| compound | case | theory | remark | result |
|---|---|---|---|---|
| unsupported 6-cation-layer ZrO₂ (110) slab cleaved from the tetragonal P42/nmc phase | Miller indices referred to a 3.6 × 3.6 × 5.2 Å cell, 1 H₂O adsorbed per 26 Å² surface cell on each side | PBEsol on r2SCAN+rVV10 geometries | not checked against measurements; it may have no barrier to the lower form; sensitive to the arrangement of H; only metastable | magnitude of the difference between its faces' vacuum levels 0.08 eV |
| a free-standing (111) film of 5 cation layers cut from monoclinic (P21/c) HfO2 | with 2 H2O taken up on each face per 49 Å² cell | r2SCAN+rVV10 | not checked against measurements; sensitive to the arrangement of H | magnitude of the difference between its faces' vacuum levels 0.00 eV; change in ionisation energy from the bare film (from the bulk band edge, mean of both faces) -0.49 eV |
| a free-standing (11-20) film of 6 cation layers cut from α (corundum, R-3c) Al2O3 | indexed on a 4.8 × 4.8 × 13.0 Å cell, with 2 HF taken up on each face per 36 Å² cell | r2SCAN+rVV10 | not checked against measurements; sensitive to the arrangement of H | magnitude of the difference between its faces' vacuum levels 0.00 eV; change in ionisation energy from the bare film (from the bulk band edge, mean of both faces) -0.76 eV |
| unsupported 6-cation-layer Hf₀.₅Zr₀.₅O₂ (110) slab cleaved from the tetragonal P42/nmc phase | indices defined for lattice constants 3.6, 3.6, 5.2 Å, hafnium and zirconium occupying alternate planes, double-sided adsorption with 1 HCl per side in a 26 Å² cell | HSE06 on r2SCAN+rVV10 geometries | not checked against measurements; it may have no barrier to the lower form; sensitive to the arrangement of H; only metastable | magnitude of the difference between its faces' vacuum levels 0.01 eV; change in ionisation energy from the bare film (from the bulk band edge, mean of both faces) -0.41 eV |
| a free-standing (001) film of 6 cation layers cut from β (C2/m) Ga2O3 | indexed on a 12.2 × 3.0 × 5.8 Å cell, 2×1 cell, with 1 H2O taken up on each face per 37 Å² cell | r2SCAN on r2SCAN+rVV10 geometries | not checked against measurements; sensitive to the arrangement of H | magnitude of the difference between its faces' vacuum levels 0.00 eV |